bare Ru(0001) vs. methylated a-SiO2 as a SiOCH model (2.8 nm⁻² Si-CH3, 1.4 nm⁻² OH), initial uptake of bis(ethylcyclopentadienyl)ruthenium after the inhibitor 3-hexyne (100 Pa; a layer with a one-molecule gap in each cell wherever it stays), precursor at 10 Pa by transition-state theory on rev-vdW-DF2//r²SCAN+rVV10 (no better than guessing on published processes) (remark: this method missed its lab check on sticking probabilities; first steps on ideal surfaces, not a film's selectivity; one patch of a glass that a learned potential made; the limits are for a further step that takes 1 s or no time; the slab may have a lower form; this approach missed its lab check on selectivity; uptake on Ru(0001) is rough; uptake on SiOCH may be too high) -> lower limit of log10 r_uptake(Ru(0001)) − log10 r_uptake(SiOCH) at 150 °C 11.9, upper end of the range of log10(rate on Ru(0001) / rate on SiOCH) for uptake at 150 °C 14.8